DFT results

Formula & Case & Functional & N–Ga separation averaged over 3 neighbours of the defect's nitrogen atom (64-site supercell, single-k-point sampling) [Å] \\
\hline
gallium arsenide (GaAs) & $\mathrm{As_{Ga}}$-$\mathrm{N_{As}}$ associate, charge state 0, C_3v symmetry & HSE06 at r2SCAN's lattice & 1.918 \\